Computed values

When ZrSn3S8 [P3m1] is calculated with r²SCAN+D3(BJ), the calculated smallest direct gap is 1.900 eV.